Relaxed structures from a DFT study of these cases:
- a Si vacancy with added H near the interface of amorphous SiO2 on amorphous InGaZnO4
- a Si vacancy near the interface of amorphous SiO2 on amorphous InGaZnO4

They can include metastable forms and reference structures, such as a clean host or a free molecule. Learned potentials proposed many of the starting structures, and made any amorphous part.

A periodic cell (Ga20In20O150Si34Zn20), relaxed in r2SCAN:
244
Lattice="11 0 0 0 11 0 0 0 26.3236" pbc="T T T"
O 4.749 10.334 0.018
O 7.599 9.995 0.144
Si 9.292 10.102 0.076
O 9.74 0.576 0.396
O 6.714 1.928 0.399
O 4.624 3.777 0.549
O 1.534 7.521 0.494
Zn 8.835 2.176 0.607
Zn 0.442 5.819 0.553
Ga 6.271 0.192 0.712
O 2.151 2.549 0.699
O 2.11 10.473 0.802
In 5.381 5.826 0.892
O 9.536 6.069 0.949
O 6.615 7.499 1.125
O 9.98 9.066 1.147
In 8.609 7.593 1.878
Ga 0.92 8.748 1.896
Zn 3.001 3.912 1.966
O 9.041 3.311 2.136
In 1.933 1.049 2.18
O 1.081 4.789 2.16
O 6.067 10.809 2.473
O 4.307 5.447 2.661
Zn 4.646 9.401 2.704
Ga 10.695 3.67 2.812
O 2.724 8.487 2.818
O 5.997 2.891 3.126
O 10.964 7.516 3.068
O 0.738 10.261 3.148
O 0.436 2.052 3.238
O 3.543 10.956 3.323
O 3.151 2.538 3.4
Zn 7.865 2.586 3.456
O 8.154 8.569 3.643
Zn 3.684 7.028 3.743
Ga 5.576 4.558 3.766
Zn 7.473 10.343 3.803
O 7.031 5.689 3.886
Zn 0.833 5.958 3.881
In 5.072 1.243 4.005
Ga 2.276 9.878 4.138
O 8.568 0.911 4.152
O 5.145 8.263 4.263
O 10.353 4.62 4.419
In 10.652 0.657 4.59
In 9.972 8.243 4.764
Zn 6.861 7.456 4.863
O 2.428 6.21 4.951
Ga 2.571 2.219 5.146
O 6.26 10.929 5.257
O 1.734 0.572 5.386
O 4.794 4.614 5.422
In 8.403 4.982 5.367
O 7.33 3.184 5.514
O 2.641 9.078 5.711
O 10.152 9.996 5.75
O 8.643 6.988 5.842
O 4.255 1.861 5.902
Zn 5.111 9.392 5.949
O 1.828 3.639 6.046
O 0.244 7.171 6.108
O 10.17 1.921 6.222
Zn 10.895 3.72 6.191
In 7.979 1.25 6.292
Ga 3.153 4.969 6.258
Ga 1.983 7.563 6.519
Ga 5.638 3.535 6.737
O 6.25 7.988 6.907
O 9.535 4.81 7.235
In 2.09 10.55 7.275
O 3.207 6.46 7.408
Ga 10.025 6.693 7.45
O 6.197 1.881 7.553
O 6.624 4.926 7.622
O 4.302 10.163 7.557
Ga 4.601 0.981 7.716
Zn 9.938 9.971 7.679
O 3.954 3.954 7.768
O 7.956 10.665 7.79
Zn 5.371 6.532 8.031
Ga 7.489 8.825 7.989
Zn 10.543 1.767 8.24
O 9.239 8.201 8.247
O 1.71 8.665 8.221
O 2.847 1.299 8.3
O 8.646 2.22 8.316
O 0.356 0.024 8.403
Ga 8.013 3.998 8.539
Ga 2.592 3.078 8.633
O 0.438 6.214 8.692
O 0.745 3.294 8.795
Ga 7.12 1.236 9.227
In 2.333 6.998 9.422
O 4.48 7.575 9.482
O 5.206 0.655 9.646
Ga 10.849 4.734 9.57
O 6.891 8.897 9.731
O 9.008 4.956 9.809
In 4.844 9.581 9.762
O 6.902 3.111 9.856
Zn 0.984 9.649 9.942
O 3.392 3.099 10.381
Zn 5.264 3.864 10.566
O 6.2 5.718 10.695
O 7.794 0.524 10.809
O 3.335 5.76 10.785
O 2.94 10.147 10.774
O 10.39 10.245 10.852
In 8.451 9.463 11.004
In 3.343 1.14 11.094
O 1.357 8.021 11.11
Ga 7.993 5.757 11.164
O 9.884 2.389 11.339
O 0.51 4.974 11.285
Ga 4.814 6.765 11.303
Zn 2.342 4.313 11.526
In 7.84 2.457 11.741
O 8.899 7.265 11.687
Ga 10.699 0.797 11.832
O 1.413 1.485 11.995
O 4.795 8.539 12.035
O 5.735 2.525 12.079
In 0.166 6.874 12.4
Zn 10.472 3.807 12.51
O 7.923 4.466 12.502
In 2.682 8.895 12.677
O 7.52 9.406 12.92
O 3.741 1.424 13.224
O 4.78 5.79 13.197
O 2.58 4.208 13.439
O 2.298 6.862 13.388
O 9.952 10.942 13.387
Si 5.295 1.861 13.504
Ga 5.671 9.428 13.51
O 5.999 0.37 13.671
O 10.443 5.373 13.694
Zn 8.339 7.733 13.702
O 10.266 8.252 13.743
Zn 7.968 0.113 13.758
O 1.312 9.948 13.812
O 8.31 1.994 13.916
Si 3.258 5.64 13.885
In 1.947 2.182 13.993
O 10.898 2.618 14.035
In 6.519 4.769 14.062
Si 10.771 9.738 14.165
O 3.992 9.442 14.422
O 5.588 3.01 14.609
O 6.517 8.122 14.667
O 8.131 6.062 14.765
Si 9.541 2.418 14.892
Si 9.566 5.34 15.055
O 5.801 7.16 15.415
O 9.118 3.851 15.512
O 3.47 5.657 15.486
O 10.231 9.877 15.714
O 2.145 2.242 15.988
Si 3.922 9.84 16.004
O 9.823 1.429 16.13
O 10.505 5.935 16.227
O 5.29 10.654 16.288
O 2.637 10.708 16.422
O 7.834 10.841 16.471
Si 9.46 10.944 16.642
O 6.281 7.28 16.794
Si 3.375 5.143 17.007
O 3.947 8.566 16.992
Si 2.394 1.162 17.125
O 4.316 3.842 17.129
Si 6.44 0.26 17.222
O 6.211 1.863 17.344
O 1.805 4.965 17.393
Si 0.314 5.604 17.576
Si 4.941 7.566 17.761
O 3.704 1.5 18.045
Si 4.89 2.594 17.966
O 4.085 6.222 18.004
O 1.163 1.069 18.164
O 9.884 10.757 18.181
O 0.482 7.054 18.279
O 10.427 4.605 18.497
O 6.41 10.637 18.718
Si 10.85 0.759 19.022
O 5.641 8.149 19.114
O 9.971 2.096 19.284
O 5.338 3.122 19.433
O 2.537 8.158 19.588
Si 1.098 7.418 19.708
Si 10.241 3.612 19.753
Si 5.796 9.632 19.816
O 4.279 9.996 20.27
O 0.27 0.075 20.417
O 3.064 4.008 20.385
O 1.315 6.057 20.537
O 0.119 8.431 20.503
O 0.584 3.557 20.643
Si 4.645 3.879 20.666
O 9.03 4.136 20.714
O 5.184 5.4 20.837
Si 3.278 8.871 20.846
Si 1.724 4.594 21.055
O 6.648 9.72 21.184
Si 0.567 9.772 21.31
O 4.035 7.714 21.709
O 2.137 9.624 21.706
O 4.901 3.05 22.027
Si 4.976 6.444 22.053
Si 8.767 3.966 22.299
O 6.459 6.957 22.389
O 7.484 3.031 22.551
O 1.896 4.733 22.651
O 10.767 9.88 22.686
Si 6.68 10.346 22.707
O 6.005 0.822 22.768
O 8.878 8.039 22.819
Si 6.044 2.415 22.975
O 10.118 3.422 22.995
O 8.259 10.595 23.028
O 8.495 5.409 23.057
Si 7.819 6.897 23.217
O 4.333 5.61 23.312
Si 9.381 9.493 23.374
O 6.024 9.363 23.787
Si 2.881 5.096 23.867
O 5.71 2.825 24.51
Si 10.549 3.447 24.565
O 2.316 6.39 24.683
O 0.726 2.366 24.794
O 2.942 3.738 24.762
O 7.543 6.965 24.821
O 9.65 9.45 24.957
O 2.98 0.956 25.101
O 10.892 4.942 25.145
O 2.812 9.123 25.054
O 9.119 3.183 25.322
Si 2.233 2.402 25.408
In 8.684 5.284 25.607
In 6.15 8.492 25.615
Si 2.726 7.609 25.678
Si 3.144 10.51 25.874
Si 5.919 3.223 26.066
O 4.28 7.3 26.145
O 6.837 4.577 26.234

A periodic cell (Ga20In20O150Si34Zn20), relaxed in r2SCAN:
244
Lattice="11 0 0 0 11 0 0 0 26.3236" pbc="T T T"
Si 9.313 10.07 0.057
O 7.622 9.959 0.151
O 9.767 0.539 0.387
O 6.76 1.897 0.423
O 4.667 3.722 0.548
O 1.567 7.5 0.497
Zn 8.865 2.137 0.638
Zn 0.459 5.804 0.57
Ga 6.303 0.159 0.718
O 2.188 2.533 0.712
O 2.172 10.464 0.801
In 5.415 5.781 0.854
O 9.547 6.031 0.962
O 6.655 7.448 1.096
O 10.015 9.023 1.109
In 8.633 7.578 1.881
Ga 0.941 8.726 1.9
Zn 3.021 3.9 1.972
In 1.94 1.029 2.187
O 9.053 3.259 2.178
O 1.093 4.769 2.177
O 6.07 10.791 2.476
O 4.331 5.428 2.635
Zn 4.647 9.395 2.725
Ga 10.708 3.651 2.833
O 2.731 8.474 2.833
O 10.975 7.495 3.067
O 0.759 10.261 3.125
O 6.027 2.878 3.151
O 0.46 2.04 3.274
O 3.543 10.947 3.333
O 3.174 2.538 3.412
Zn 7.883 2.537 3.503
O 8.188 8.581 3.644
Zn 3.708 7.006 3.727
Ga 5.589 4.552 3.764
Zn 7.443 10.328 3.846
O 7.047 5.678 3.882
Zn 0.84 5.94 3.906
In 5.06 1.246 4.005
Ga 2.272 9.869 4.15
O 8.581 0.864 4.231
O 5.162 8.244 4.263
O 10.361 4.596 4.438
In 10.671 0.651 4.635
In 9.992 8.217 4.775
Zn 6.872 7.454 4.86
O 2.449 6.218 4.95
Ga 2.581 2.248 5.155
O 6.202 10.929 5.263
O 1.77 0.595 5.392
O 4.799 4.631 5.419
In 8.412 4.981 5.362
O 7.326 3.178 5.561
O 2.694 9.085 5.724
O 8.633 6.995 5.837
O 10.495 9.908 5.761
O 4.274 1.911 5.92
Zn 5.081 9.39 5.966
O 1.827 3.656 6.066
O 0.26 7.098 6.111
Zn 10.893 3.691 6.227
O 10.166 1.892 6.293
Ga 3.16 4.99 6.262
In 7.968 1.264 6.366
Ga 1.983 7.579 6.522
Ga 5.633 3.551 6.744
O 6.234 8.001 6.918
O 9.528 4.798 7.223
In 2.048 10.566 7.271
O 3.232 6.49 7.412
Ga 10.054 6.658 7.482
O 6.173 1.887 7.623
O 6.6 4.953 7.629
Zn 9.992 9.914 7.642
O 4.29 10.208 7.593
O 8.094 10.55 7.588
Ga 4.548 1.034 7.707
O 3.938 3.979 7.775
Zn 5.333 6.567 8.004
Ga 7.525 8.807 7.968
O 1.696 8.672 8.21
O 2.8 1.342 8.287
Zn 10.479 1.756 8.335
O 9.261 8.152 8.264
O 8.58 2.237 8.392
O 0.342 0.024 8.451
Ga 2.549 3.121 8.628
Ga 8.007 4.063 8.552
O 0.5 6.183 8.698
O 0.7 3.303 8.832
Ga 6.967 1.437 9.383
In 2.349 7.033 9.434
O 4.487 7.616 9.508
Ga 10.832 4.756 9.618
O 5.112 0.755 9.723
O 9.001 5.129 9.729
O 6.884 9.036 9.698
In 4.807 9.65 9.724
O 6.866 3.264 9.914
Zn 0.928 9.705 9.953
O 3.336 3.198 10.385
Zn 5.218 4.025 10.645
O 6.217 5.814 10.839
O 2.882 10.233 10.772
O 7.659 0.61 10.912
O 3.341 5.863 10.905
O 10.325 10.307 10.88
In 8.379 9.58 11.044
In 3.291 1.234 11.106
O 1.338 8.079 11.102
Ga 8.031 5.822 11.199
O 9.847 2.442 11.304
O 0.456 5.052 11.34
Ga 4.834 6.881 11.363
Zn 2.288 4.384 11.542
O 8.837 7.435 11.674
Ga 10.643 0.885 11.826
In 7.82 2.583 11.86
O 1.366 1.549 12.021
O 4.799 8.728 11.961
O 5.726 2.777 12.134
In 0.185 6.957 12.445
Zn 10.257 3.982 12.535
O 8.3 4.536 12.45
In 2.639 8.988 12.632
O 3.713 1.651 13.224
O 7.369 9.415 13.229
Ga 5.558 9.803 13.335
O 9.886 0.03 13.391
O 4.721 6.053 13.37
Si 5.246 2.147 13.545
O 2.526 4.339 13.456
O 2.215 7.008 13.477
Zn 8.403 7.803 13.618
O 5.962 0.622 13.651
O 10.284 8.391 13.741
O 10.434 5.578 13.809
O 1.322 10.098 13.77
Si 3.176 5.77 13.932
Zn 7.926 0.179 14.007
O 8.259 2.057 13.98
In 1.851 2.294 13.983
O 10.813 2.812 14.07
Si 10.787 9.877 14.147
O 4.061 9.438 14.365
O 5.519 3.248 14.694
O 8.03 6.303 14.747
Si 9.461 2.584 14.93
In 6.083 5.247 14.928
Si 9.438 5.508 15.074
O 8.946 4.017 15.487
O 3.425 5.633 15.535
O 10.333 10.055 15.716
O 2.101 2.039 15.952
Si 4.003 9.712 15.99
O 9.775 1.605 16.186
O 5.36 10.564 16.216
O 10.301 6.021 16.341
O 7.862 10.912 16.322
O 2.703 10.514 16.476
Si 9.485 0.076 16.623
O 6.011 6.496 16.559
O 4.132 8.356 16.81
Si 2.383 0.989 17.105
Si 3.244 5.092 17.057
Si 6.465 0.23 17.162
O 4.18 3.774 17.165
O 6.15 1.815 17.299
O 1.652 4.901 17.314
Si 0.199 5.597 17.601
Si 5.031 7.24 17.585
O 3.676 1.388 18.024
Si 4.821 2.519 17.956
O 1.147 0.891 18.14
O 7.481 4.426 18.091
O 3.898 6.16 18.089
O 9.787 10.793 18.172
O 0.451 7.023 18.314
O 10.367 4.586 18.552
O 6.526 10.535 18.615
O 7.418 5.431 18.757
O 5.785 8.008 18.856
Si 10.836 0.692 19.038
O 10.017 2.059 19.304
O 5.299 3.013 19.424
O 2.534 8.131 19.518
Si 5.889 9.454 19.644
Si 1.129 7.363 19.714
Si 10.236 3.571 19.794
O 4.371 9.857 20.07
O 3.066 3.893 20.431
O 0.235 10.988 20.425
O 1.403 6.001 20.518
O 0.172 8.351 20.562
O 0.58 3.534 20.675
Si 4.652 3.781 20.677
Si 3.341 8.819 20.739
O 9.019 4.049 20.765
O 5.197 5.301 20.815
Si 1.745 4.541 21.079
O 6.681 9.564 21.062
Si 0.637 9.711 21.32
O 4.098 7.66 21.606
O 2.238 9.625 21.616
O 4.945 2.964 22.035
Si 5.011 6.382 22.005
O 6.508 6.863 22.34
Si 8.784 3.888 22.353
O 7.518 2.939 22.618
Si 6.748 10.23 22.575
O 6.065 0.709 22.661
O 1.899 4.704 22.672
O 10.878 9.786 22.725
O 8.944 7.949 22.803
O 8.338 10.499 22.847
Si 6.075 2.29 22.972
O 10.149 3.365 23.032
O 8.513 5.336 23.099
Si 7.849 6.84 23.205
O 4.347 5.588 23.278
Si 9.438 9.423 23.325
O 6.136 9.271 23.706
Si 2.904 5.082 23.867
O 5.711 2.648 24.517
Si 10.592 3.42 24.599
O 2.347 6.382 24.674
O 0.775 2.345 24.813
O 2.984 3.732 24.775
O 7.563 6.937 24.804
O 9.622 9.438 24.919
O 2.843 9.108 25.049
O 3.028 0.948 25.102
O 10.931 4.924 25.157
Si 2.282 2.39 25.421
O 9.172 3.157 25.369
In 8.709 5.259 25.605
In 6.189 8.469 25.585
Si 2.757 7.594 25.676
Si 3.19 10.496 25.865
Si 5.944 3.155 26.043
O 6.838 4.532 26.131
O 4.313 7.278 26.133
O 4.805 10.306 26.292

A periodic cell (Ga20In20O150Si34Zn20, charge -2), relaxed in r2SCAN:
244
Lattice="11 0 0 0 11 0 0 0 26.3236" pbc="T T T"
Si 9.316 10.062 0.068
O 7.628 9.954 0.171
O 9.771 0.539 0.353
O 6.766 1.883 0.403
O 4.684 3.724 0.537
O 1.576 7.5 0.513
Zn 8.88 2.133 0.646
Zn 0.482 5.792 0.583
Ga 6.302 0.154 0.745
O 2.202 2.554 0.719
O 2.213 10.5 0.821
In 5.418 5.762 0.906
O 9.577 6.034 0.964
O 6.692 7.408 1.083
O 10.018 9.023 1.121
In 8.662 7.555 1.912
Zn 2.965 3.918 2.04
Ga 0.929 8.696 1.957
O 9.003 3.3 2.145
In 1.946 1.043 2.21
O 1.057 4.766 2.189
O 6.059 10.758 2.493
O 4.297 5.411 2.656
Ga 10.659 3.653 2.839
Zn 4.643 9.378 2.812
O 2.72 8.471 2.854
O 5.954 2.85 3.129
O 10.914 7.495 3.096
O 0.74 10.243 3.141
O 0.367 2.002 3.18
O 3.099 2.517 3.426
O 3.55 10.938 3.382
Zn 7.837 2.586 3.495
O 8.131 8.551 3.633
Ga 5.544 4.513 3.807
Zn 3.662 6.991 3.782
Zn 7.475 10.325 3.848
O 7 5.636 3.899
Zn 0.757 5.932 3.973
In 5.085 1.21 4.074
O 8.546 0.901 4.17
Ga 2.251 9.886 4.182
O 5.13 8.211 4.338
O 10.308 4.579 4.441
In 10.629 0.668 4.621
In 9.909 8.237 4.811
O 2.397 6.172 4.938
Zn 6.837 7.407 4.905
Ga 2.573 2.208 5.198
O 6.26 10.872 5.3
O 1.71 0.564 5.392
In 8.352 4.936 5.441
O 7.295 3.137 5.493
O 4.753 4.601 5.455
O 2.57 9.052 5.734
O 8.57 6.958 5.82
O 10.107 10.004 5.767
O 4.259 1.871 5.916
O 1.795 3.631 6.042
O 0.175 7.117 6.087
Zn 5.135 9.328 6.064
O 10.138 1.912 6.257
Zn 10.878 3.712 6.272
Ga 3.106 4.971 6.304
In 7.963 1.256 6.362
Ga 1.883 7.567 6.56
Ga 5.556 3.494 6.788
O 6.263 7.961 7.047
O 9.527 4.808 7.243
In 2.075 10.544 7.317
O 3.002 6.419 7.44
Ga 9.987 6.67 7.494
O 6.171 1.864 7.577
O 6.628 4.855 7.639
O 4.25 10.145 7.577
Zn 9.932 9.976 7.722
Ga 4.603 0.935 7.831
O 3.911 3.947 7.811
O 7.919 10.687 7.897
Ga 7.472 8.843 8.132
O 9.221 8.218 8.184
O 1.602 8.677 8.225
O 2.827 1.318 8.254
Zn 10.516 1.785 8.331
Zn 5.592 6.459 8.342
O 0.333 0.047 8.431
O 8.623 2.209 8.37
Ga 2.552 3.067 8.701
Ga 7.933 3.952 8.69
O 0.354 6.227 8.735
O 0.701 3.331 8.815
Ga 7.13 1.146 9.317
In 2.272 6.998 9.424
O 4.414 7.555 9.468
Ga 10.729 4.758 9.616
O 5.225 0.588 9.673
O 6.835 3.005 9.912
O 8.896 5.003 9.853
O 6.895 8.882 9.876
In 4.834 9.523 9.922
Zn 0.903 9.666 10.001
O 3.329 3.043 10.437
O 6.119 5.684 10.528
Zn 5.207 3.818 10.583
O 3.229 5.674 10.717
O 2.949 10.195 10.861
O 10.337 10.301 10.903
O 7.726 0.488 10.959
O 1.346 8.05 11.098
In 3.324 1.156 11.316
O 9.798 2.4 11.348
O 0.405 4.981 11.314
Ga 7.851 5.972 11.337
Ga 4.711 6.623 11.338
In 8.425 9.45 11.278
O 9.085 7.357 11.394
Zn 2.219 4.285 11.548
Ga 10.621 0.843 11.916
In 7.76 2.451 11.86
O 4.677 8.402 11.989
O 1.36 1.473 12.077
O 5.674 2.67 12.16
In 0.034 6.924 12.343
Zn 10.213 3.909 12.517
O 7.99 4.502 12.506
In 2.644 8.892 12.701
O 6.813 6.921 12.952
O 4.482 5.86 13.175
O 7.388 9.446 13.212
O 3.68 1.731 13.346
O 9.835 10.958 13.436
O 2.327 4.287 13.478
O 2.067 6.935 13.452
Ga 5.767 8.505 13.554
Si 5.241 2.198 13.677
O 10.363 5.438 13.73
O 10.139 8.291 13.731
O 1.241 9.94 13.795
Si 3.023 5.699 13.909
Zn 7.654 0.184 14
O 8.281 2.041 14.014
O 10.814 2.644 13.985
In 6.541 5.133 14.04
O 5.894 0.817 14.094
In 1.831 2.278 14.064
Zn 8.287 7.773 14.136
Si 10.696 9.757 14.151
O 4.127 9.306 14.352
O 5.493 3.49 14.626
Si 9.538 2.429 14.944
O 8.229 6.096 15.149
Si 9.646 5.334 15.172
O 6.502 8.251 15.387
O 3.288 5.706 15.512
O 9.246 3.843 15.66
O 10.252 9.841 15.743
Si 3.998 9.829 15.893
O 1.996 2.291 16.084
O 9.903 1.41 16.152
O 10.748 5.872 16.234
O 5.98 7.108 16.169
O 2.731 10.782 16.196
O 5.316 10.585 16.413
O 7.868 10.882 16.441
Si 9.495 10.933 16.64
O 3.884 8.571 16.915
Si 3.429 5.181 17.016
Si 2.411 1.122 17.072
O 4.297 3.837 17.114
Si 6.48 0.303 17.199
O 6.217 1.903 17.261
Si 5.039 7.597 17.464
O 1.932 5.025 17.636
Si 0.403 5.577 17.651
Si 4.892 2.588 17.913
O 4.307 6.231 17.911
O 3.719 1.48 17.992
O 1.252 0.815 18.167
O 9.875 10.708 18.195
O 0.409 7.031 18.37
O 10.493 4.556 18.527
O 5.867 8.246 18.736
O 6.533 10.785 18.747
Si 10.907 0.656 19.014
O 10.094 2.036 19.254
O 5.346 3.076 19.399
O 2.551 8.067 19.566
Si 5.902 9.616 19.655
Si 10.323 3.541 19.758
Si 1.105 7.368 19.759
O 4.356 9.884 20.091
O 3.125 4 20.443
O 0.281 0.02 20.451
O 1.328 6.013 20.598
O 0.175 8.391 20.59
O 0.653 3.495 20.671
Si 4.711 3.829 20.657
O 9.094 4.027 20.719
O 5.288 5.336 20.828
Si 3.359 8.813 20.754
Si 1.768 4.555 21.095
O 6.67 9.612 21.093
Si 0.661 9.742 21.345
O 4.139 7.673 21.623
O 2.258 9.613 21.641
O 4.986 2.985 22.009
Si 5.055 6.4 22.021
Si 8.832 3.897 22.306
O 6.535 6.907 22.377
O 7.558 2.956 22.576
Si 6.766 10.256 22.608
O 6.09 0.737 22.696
O 1.922 4.695 22.692
O 8.98 7.971 22.791
O 10.902 9.823 22.753
O 8.36 10.517 22.864
Si 6.113 2.326 22.96
O 10.181 3.372 23.019
O 8.556 5.352 23.026
Si 7.901 6.846 23.199
O 4.37 5.595 23.277
Si 9.46 9.439 23.338
O 6.168 9.294 23.742
Si 2.929 5.093 23.878
O 5.756 2.707 24.497
Si 10.613 3.427 24.59
O 2.374 6.398 24.68
O 0.804 2.361 24.807
O 3.012 3.745 24.784
O 7.627 6.926 24.798
O 9.624 9.421 24.932
O 3.052 0.964 25.106
O 10.945 4.931 25.15
O 2.853 9.118 25.075
Si 2.306 2.406 25.436
O 9.195 3.152 25.358
In 8.728 5.248 25.631
In 6.218 8.452 25.606
Si 2.774 7.602 25.703
Si 3.215 10.514 25.881
Si 5.966 3.163 26.046
O 6.866 4.534 26.159
O 4.328 7.278 26.158
O 4.831 10.314 26.273

A periodic cell (Ga20In20O150Si34Zn20, charge +3, net moment 1 μB), relaxed in r2SCAN:
244
Lattice="11 0 0 0 11 0 0 0 26.3236" pbc="T T T"
Si 9.343 10.097 0.043
O 4.769 10.293 0.018
O 7.646 9.987 0.117
O 9.802 0.552 0.433
O 6.748 1.906 0.429
Zn 0.459 5.797 0.53
O 1.542 7.495 0.491
Zn 8.865 2.141 0.558
O 4.649 3.743 0.562
Ga 6.293 0.162 0.698
O 2.138 2.534 0.716
O 2.118 10.447 0.821
In 5.398 5.804 0.882
O 9.555 6.038 0.955
O 6.631 7.48 1.113
O 10.012 9.031 1.1
In 8.622 7.582 1.848
Ga 0.88 8.739 1.857
Zn 3.001 3.897 1.951
O 9.06 3.289 2.096
In 1.871 1.036 2.181
O 1.073 4.778 2.169
O 6.013 10.818 2.463
O 4.275 5.442 2.643
Zn 4.586 9.414 2.673
Ga 10.686 3.669 2.808
O 2.667 8.472 2.81
O 10.915 7.533 3.075
O 5.964 2.889 3.158
O 0.67 10.264 3.161
O 0.436 2.073 3.336
Zn 7.823 2.578 3.335
O 3.118 2.537 3.414
O 3.468 10.947 3.356
O 8.119 8.588 3.598
Zn 3.642 7.012 3.711
Ga 5.528 4.564 3.761
Zn 0.797 5.973 3.831
Zn 7.425 10.353 3.762
O 6.983 5.695 3.852
In 4.987 1.255 3.991
O 8.51 0.954 4.144
Ga 2.211 9.829 4.112
O 5.086 8.274 4.247
O 10.324 4.612 4.426
In 10.573 0.652 4.601
Zn 6.815 7.481 4.802
In 9.907 8.276 4.753
O 2.368 6.218 4.946
Ga 2.461 2.219 5.128
O 6.21 10.941 5.241
In 8.372 5.001 5.293
O 4.744 4.616 5.419
O 1.585 0.605 5.451
O 7.267 3.23 5.587
O 2.571 9.096 5.715
O 8.569 7.008 5.819
O 9.927 10.049 5.759
O 4.131 1.819 5.902
Zn 5.03 9.399 5.923
O 1.77 3.627 6.121
O 0.166 7.23 6.12
In 7.804 1.216 6.224
Zn 10.836 3.768 6.212
Ga 3.103 4.972 6.238
O 10.027 1.965 6.339
Ga 1.922 7.561 6.487
Ga 5.628 3.58 6.739
O 6.17 8.032 6.909
O 9.451 4.858 7.218
In 2.015 10.558 7.282
O 3.127 6.458 7.4
Ga 9.934 6.742 7.439
O 6.121 1.883 7.545
O 4.22 10.192 7.54
Ga 4.491 1.023 7.661
O 6.536 4.97 7.682
Zn 9.842 10.011 7.69
O 3.932 3.967 7.765
O 7.817 10.747 7.87
Zn 5.283 6.559 7.983
Ga 7.389 8.854 8.009
O 8.684 2.314 8.249
O 9.139 8.251 8.244
O 1.637 8.682 8.22
Zn 10.574 1.798 8.319
O 0.277 0.031 8.421
O 2.757 1.321 8.378
Ga 7.997 4.088 8.465
Ga 2.526 3.139 8.585
O 0.336 6.257 8.71
O 0.689 3.355 8.841
Ga 6.962 1.087 9.208
In 2.246 7.015 9.393
O 4.41 7.544 9.47
O 5.099 0.655 9.64
Ga 10.781 4.793 9.621
O 6.773 8.928 9.745
In 4.713 9.571 9.685
O 6.947 3.002 9.774
O 8.933 4.997 9.801
Zn 0.854 9.618 9.926
O 3.333 3.154 10.348
Zn 5.237 3.802 10.411
O 6.093 5.633 10.703
O 2.831 10.133 10.711
O 7.667 0.464 10.833
O 3.161 5.827 10.834
O 10.264 10.24 10.835
In 3.133 1.149 10.909
In 8.338 9.437 11.039
Ga 7.888 5.768 11.134
O 1.281 8.032 11.119
O 9.78 2.41 11.295
Ga 4.715 6.729 11.267
O 0.39 4.983 11.37
Zn 2.257 4.306 11.528
O 8.712 7.332 11.618
In 7.765 2.387 11.715
Ga 10.57 0.813 11.773
O 1.272 1.523 11.921
O 4.714 8.561 11.966
O 5.703 2.729 12.099
Zn 10.161 3.924 12.507
O 7.937 4.444 12.46
In 0.244 6.863 12.485
In 2.62 8.922 12.611
O 3.621 1.435 13.028
O 4.696 5.819 13.176
O 7.379 9.318 13.202
Ga 5.553 9.577 13.307
Si 5.139 1.877 13.389
O 9.864 10.99 13.37
O 5.914 0.42 13.484
O 2.488 4.253 13.455
O 2.237 6.911 13.47
Zn 8.408 7.683 13.564
O 10.058 5.602 13.684
O 10.268 8.337 13.674
O 1.311 10.056 13.727
O 8.195 2.004 13.93
In 1.815 2.2 13.89
In 6.347 4.564 13.871
Si 3.204 5.662 13.908
Zn 7.886 0.098 13.957
O 10.768 2.818 14.031
Si 10.774 9.822 14.104
O 4.088 9.314 14.428
O 5.384 2.91 14.604
O 7.295 6.404 14.593
Si 9.415 2.525 14.874
Si 9.584 5.412 15.209
O 8.88 3.972 15.434
O 3.491 5.669 15.508
O 8.38 6.505 15.618
O 10.355 9.992 15.682
O 2.176 2.186 15.855
Si 3.995 9.77 15.996
O 9.772 1.554 16.112
O 10.83 5.683 16.169
O 5.403 10.509 16.271
O 7.904 10.818 16.35
O 2.741 10.682 16.382
Si 9.527 0.028 16.591
Si 2.457 1.16 17.031
Si 3.482 5.05 16.991
O 3.928 8.478 16.976
O 4.556 3.869 17.084
Si 6.53 0.192 17.186
O 6.297 1.785 17.312
O 1.964 4.663 17.432
Si 0.546 5.43 17.578
O 3.764 1.537 17.937
Si 5.004 2.571 17.93
O 1.226 1.051 18.073
O 4.011 6.156 18.083
O 0.885 6.935 18.132
O 9.903 10.834 18.136
Si 4.201 7.707 18.334
O 10.518 4.659 18.548
O 6.547 10.558 18.676
Si 10.927 0.788 18.97
O 8.544 8.089 18.991
O 5.53 8.171 19.13
O 10.087 2.133 19.272
O 5.421 3.067 19.418
O 8.606 6.99 19.481
O 2.913 8.118 19.476
Si 1.355 7.338 19.595
Si 10.294 3.639 19.79
Si 5.915 9.638 19.828
O 0.357 0.058 20.342
O 0.398 8.423 20.263
O 4.417 10.075 20.343
O 3.123 3.84 20.376
O 1.647 6.067 20.494
O 0.624 3.639 20.683
Si 4.709 3.802 20.661
O 9.056 4.12 20.722
O 5.137 5.367 20.835
Si 3.482 8.922 20.949
Si 1.86 4.555 21.061
Si 0.653 9.742 21.2
O 6.779 9.67 21.172
O 2.218 9.588 21.628
O 4.135 7.705 21.756
O 4.986 3.009 22.031
Si 5.047 6.381 22.091
Si 8.819 3.937 22.317
O 6.541 6.885 22.349
O 7.547 2.994 22.575
O 2.009 4.734 22.642
O 10.83 9.737 22.552
Si 6.784 10.316 22.704
O 6.085 0.776 22.751
O 8.933 7.999 22.819
Si 6.114 2.368 22.993
O 10.183 3.392 22.981
O 8.363 10.575 22.995
O 8.558 5.373 23.085
Si 7.877 6.859 23.226
Si 9.464 9.453 23.338
O 4.415 5.59 23.369
O 6.116 9.315 23.756
Si 2.945 5.077 23.901
O 5.749 2.76 24.524
Si 10.588 3.419 24.558
O 2.353 6.373 24.681
O 0.758 2.332 24.791
O 2.973 3.716 24.787
O 7.575 6.942 24.821
O 9.758 9.488 24.915
O 3.01 0.938 25.132
O 10.926 4.91 25.145
O 2.82 9.108 25.058
O 9.145 3.154 25.291
Si 2.254 2.38 25.424
In 8.708 5.247 25.611
In 6.175 8.465 25.606
Si 2.742 7.592 25.685
Si 3.157 10.486 25.891
Si 5.944 3.191 26.075
O 6.854 4.551 26.23
O 4.296 7.29 26.155
